## F-loss channel forming CH2CN⁻ in DEA to gaseous CH2FCN, parent molecule: fluoroacetonitrile
PBE0-D3(BJ)//ωB97X-D3(BJ) results
remark: not checked against measurements
thermochemical onset at 0 K: 2.58 eV

## gas-phase dissociative electron attachment e⁻ + SiH2(NEt2)2 → SiH(NEt2)2⁻ + H
r²SCAN-D4//ωB97X-D3(BJ) results
remark: not checked against measurements
thermochemical onset at 0 K: 2.78 eV

## gas-phase ion-pair formation e⁻ + SeMe → Se⁻ + CH3⁺ + e⁻
ωB97M-V//ωB97X-D3(BJ) results
remark: not checked against measurements
thermochemical onset at 0 K: 10.45 eV

## dissociative (e,2e) reaction of gas-phase CF3CH2I leading to neutral CF3CHI and the H⁺ ion, parent molecule: 1,1,1-trifluoro-2-iodoethane
B2GP-PLYP-D3(BJ)//ωB97X-D3(BJ) results
remark: this method's mean absolute error is over its lab check's limit
thermochemical onset at 0 K: 17.76 eV

## gas-phase dissociative electron attachment e⁻ + InH(OMe) → InH⁻ + OCH3
ωB97M-V//ωB97X-D3(BJ) results
remark: not checked against measurements
thermochemical onset at 0 K: 1.50 eV

## gas-phase ion-pair formation e⁻ + GeCl(NMe2)2 → GeCl(NMe2)⁺ + NMe2⁻ + e⁻
ωB97M-V//ωB97X-D3(BJ) results
remark: not checked against measurements
thermochemical onset at 0 K: 8.72 eV

## Br-loss channel forming SiCl3⁻ in DEA to gaseous SiCl3Br
CCSD(T)//ωB97X-D3(BJ) results
remark: not checked against measurements
thermochemical onset at 0 K: 1.00 eV

## gas-phase dissociative electron attachment e⁻ + ZrCl2(NMe2)2 → ZrCl(NMe2)2 + Cl⁻
B2GP-PLYP-D3(BJ)//ωB97X-D3(BJ) results
remark: not checked against measurements
thermochemical onset at 0 K: 1.77 eV